DFT results

formula  case  method  remark  oxygen-17 quadrupolar coupling C_Q [MHz]
InGaZnO4 (amorphous, low density, 5.53 g/cm³)  O atom (bonded to 1 In, 1 Ga and 1 Zn; 3.74 Å from the defect) at an O vacancy (charge +2; the missing O was bonded to 2 In, 1 Ga and 1 Zn; nearest metals Zn at 2.2 Å, In at 2.5 Å, In at 2.6 Å, Ga at 3.0 Å and Ga at 3.3 Å)  HSE06 on r2SCAN geometries  such values missed their lab check; a learned potential made the glass; includes a lasting rearrangement of the glass  5.86